r2SCAN+rVV10 predicts that NaPb4S5 in I4/m has a volume per atom of 24.8 Å³/atom.